First-principles data

YNb(PO4)2(SO4) (space group Cc) was studied in DFT (r2SCAN), where its energy of formation equals -2.5 eV per atom.
Ga3Ni12Ta (space group P4/mmm) was studied in DFT (r2SCAN), where its energy of formation equals -0.3 eV per atom.
Within DFT (r2SCAN), Hf3ScZr2 (space group P-62m) is found to have an energy of formation of 0.0 eV per atom.
Within DFT (r2SCAN), CoIrNi2 (space group P2/m) is found to have an energy of formation of 0.0 eV per atom.